Simulation summary

formula & symmetry & theory & result \\
\hline
AlC$_{2}$GaHf$_{4}$ & P$\bar{6}$m2, no. 187 & revPBE & near-Fermi-level density of states (DOS, window half-width ≈ 0.2 eV) 0.294 states/eV per atom \\
CaO$_{2}$Sr & P4/mmm, no. 123 & GW (G0W0@PBE) & calculated E$_{g}$^dir 5.365 eV \\